LiCaAs [P4/nmm, no. 129] by r2SCAN → magnetization M 0.00 μB/atom
Tm₂Cr₂O₇ [Cm, no. 8] by r2SCAN+U → bulk modulus B 142 GPa
Y₂Rh₃AuHg₂ [Pm, no. 6], (010) surface by r2SCAN+rVV10 → surface energy per unit area 1.43 J m⁻²
ScInN₂ [P3, no. 143] by r2SCAN → calculated energy band gap 0.00 eV
alpha-AgGaO2 [R-3m] by r2SCAN+rVV10 → G 48 GPa, Young's modulus 132 GPa
ScC3Bi4 [R-3m] by r2SCAN+rVV10 → magnetization M 0.00 μB/atom
Cs3NaAu4 [I-43m] by r2SCAN → magnetization M 0.00 μB/atom
LuScCl4 [P-3m1] by HSE06 → calculated energy band gap 0.81 eV
calcium sulphate (CaSO₄) [P3₁21, no. 152] by DD-r2SCANH → E_g^dir − E_g (DD-r2SCANH) 0.31 eV
Mg₄Si₂O₇(OH)₂·H₂O [Cm, no. 8] by r2SCAN+rVV10 → magnetization M 0.00 μB/atom
LiCo₁₁O₁₂ [C2/m, no. 12] by r2SCAN+U → calculated density 6.17 g/cm^3, energy relative to the most stable decomposition products 39 meV atom⁻¹
Ti₂Mn₂FeSn [P3̄m1, no. 164] by r2SCAN → magnetization M 0.95 μB/atom